Simulation summary

hydroxylated (0001) surface of wurtzite ZnO with 5.6 bridging OH groups per nm², surface Zn atom (bonded to 4 O; 1.3 Å below the adsorbate-free surface's top heavy atom) beside intact adsorbed trisilylamine, coverage 0.92 × 10¹⁴ cm⁻²; PBEsol ΔSCF on r2SCAN+rVV10 geometries (remark: its lab check passed, but had no case like this; the slab has an unscreened polarization field; the slab's own field lowers the top's lines by roughly 0.2 eV against the substrate's; at best metastable, as a reacted form is lower; a bond of the surface opens); core-level Zn 2p3/2 binding-energy shift (relative to the substrate's own line): 0.20 eV
hydroxylated bixbyite Y2O3(111) substrate with 3.1 × 10¹⁴ bridging OH groups/cm², Zn atom (in C2H5Zn; bonded to C, and to 2 O of the surface) of the adsorbed product of the step O-H* + ZnEt2 → O-ZnEt* + C2H6, coverage 0.52 × 10¹⁴ cm⁻²; PBEsol ΔSCF on r2SCAN+rVV10 geometries (remark: not checked against measurements; the product may have lower forms); core-level Zn 2p3/2 binding-energy shift (relative to Zn bonded to 2 C in gaseous ZnEt2): -2.49 eV
amorphous InGaZnO4 bearing 6.9 OH groups per square nanometer, surface Zn atom (bonded to 4 O; 2.6 Å below the adsorbate-free surface's top heavy atom) beside intact adsorbed (3-dimethylaminopropyl)dimethylindium, coverage 0.86 × 10¹⁴ cm⁻²; HSE06 ΔSCF on r2SCAN+rVV10 geometries (remark: its lab check passed, but had no case like this; one small patch, and a learned potential made the glass; the surface is metastable, as it has a lower form; partly dissociated, with a bond stretched by over 18%; a bond of the surface opens); core-level Zn 2p3/2 binding-energy shift (relative to the substrate's own line): -0.06 eV
clean (111) surface of platinum, Zn atom (in C2H5Zn; bonded to C, and to 3 Pt of the surface) of the adsorbed product of the step ZnEt2 → ZnEt* + Et*, coverage 0.94 × 10¹⁴ cm⁻²; r2SCAN ΔSCF on r2SCAN+rVV10 geometries (remark: not checked against measurements; the program warned about the relaxation's electronic state; the product may have lower forms); core-level Zn 2p3/2 binding-energy shift (relative to Zn bonded to 2 C in gaseous ZnEt2, after adding the adsorbate-free surface's work function): -2.01 eV; initial-state part of the Zn 2p3/2 shift (relative to Zn bonded to 2 C in gaseous ZnEt2, after adding the adsorbate-free surface's work function): 0.93 eV; final-state (screening) part of the Zn 2p3/2 shift (relative to Zn bonded to 2 C in gaseous ZnEt2, after adding the adsorbate-free surface's work function): -2.94 eV
half-monolayer (2×1) phase of O in triply coordinated sites on W(110), Zn atom (in C2H5Zn; bonded to C, and to 3 W of the surface) of the adsorbed product of the step ZnEt2 → ZnEt* + Et*, coverage 0.88 × 10¹⁴ cm⁻²; RPBE ΔSCF on r2SCAN+rVV10 geometries (remark: not checked against measurements; the product may have lower forms); core-level Zn 2p3/2 binding-energy shift (relative to Zn bonded to 2 C in gaseous ZnEt2, after adding the adsorbate-free surface's work function): -2.03 eV
bare C54-TiSi2(001), Zn atom (bonded to 2 C, and to 2 Si and 2 Ti of the surface) of intact adsorbed ZnMe2, coverage 0.64 per nm²; PBEsol ΔSCF on r2SCAN+rVV10 geometries (remark: not checked against measurements; the thin slab distorts; the surface is metastable, as it has a lower form); core-level Zn 2p3/2 binding-energy shift (relative to Zn bonded to 2 C in gaseous ZnMe2, after adding the adsorbate-free surface's work function): -3.23 eV
Si0.5Ge0.5(100)-(2×1) with the dangling bond of every dimer atom saturated by one H, Zn atom (in C2H5Zn; bonded to C, and to Si of the surface) of the adsorbed product of the step Si-H* + ZnEt2 → Si-ZnEt* + C2H6, coverage 0.82 × 10¹⁴ cm⁻²; r2SCAN ΔSCF on r2SCAN+rVV10 geometries (remark: not checked against measurements; one random arrangement of the alloy; the product may have lower forms); core-level Zn 2p3/2 binding-energy shift (relative to Zn bonded to 2 C in gaseous ZnEt2): -1.34 eV; initial-state part of the Zn 2p3/2 shift (relative to Zn bonded to 2 C in gaseous ZnEt2): 0.69 eV; final-state (screening) part of the Zn 2p3/2 shift (relative to Zn bonded to 2 C in gaseous ZnEt2): -2.03 eV